DFT results

HSE06 without dispersion (on r2SCAN+rVV10's structures) predicts that PbSrO2 in P21/m, no. 11 (scheme: MBD-FI, parts: layers) has a HSE06 exfoliation energy without dispersion correction of -3.5 meV/Å². the tool for HSE06 with many-body dispersion gives Nb3Se2 in I4/mmm, no. 139 (scheme: MBD-FI, parts: layers) a HSE06 exfoliation energy without dispersion correction of -0.9 meV/Å². HSE06 without dispersion (on r2SCAN+U+rVV10's structures) gives TiGeO3 in R-3, no. 148 (scheme: MBD-FI, parts: layers) a HSE06 exfoliation energy without dispersion correction of -2.1 meV/Å². HSE06 without dispersion (on r2SCAN+U+rVV10's structures) predicts that arupite (Ni3(PO4)2·8H2O) (scheme: MBD-FI, parts: layers) has a HSE06 exfoliation energy without dispersion correction of 27.7 meV/Å². HSE06 without dispersion (on r2SCAN+rVV10's structures) gives SnH3CPO3 in P21/c, no. 14 (scheme: MBD-FI, parts: layers) a HSE06 exfoliation energy without dispersion correction of -0.8 meV/Å². HSE06 without dispersion (on r2SCAN+D4's structures) gives MoO2Br2 in Cc, no. 9 (scheme: MBD-FI, parts: layers) a HSE06 exfoliation energy without dispersion correction of -0.5 meV/Å². HSE06 without dispersion (on r2SCAN+D4's structures) predicts that Li4OI2 in I4/mmm, no. 139 (scheme: MBD-FI, parts: layers) has a HSE06 exfoliation energy without dispersion correction of 0.9 meV/Å². HSE06 without dispersion (on r2SCAN+rVV10's structures) gives Bi2TeS5 in Cmcm, no. 63 (scheme: MBD-FI, parts: layers) a HSE06 exfoliation energy without dispersion correction of 9.5 meV/Å². HSE06 without dispersion (on r2SCAN+rVV10's structures) predicts that InGeSe in R-3m, no. 166 (scheme: MBD-FI, parts: layers) has a HSE06 exfoliation energy without dispersion correction of -1.2 meV/Å². HSE06 without dispersion (on r2SCAN+D4's structures) predicts that Sb2Se2S in R-3m, no. 166 (scheme: MBD-FI, parts: layers) has a HSE06 exfoliation energy without dispersion correction of -0.5 meV/Å². HSE06 without dispersion (on r2SCAN+rVV10's structures) gives PdTeSe in P3m1, no. 156 (scheme: MBD-FI, parts: layers) a HSE06 exfoliation energy without dispersion correction of 15.9 meV/Å².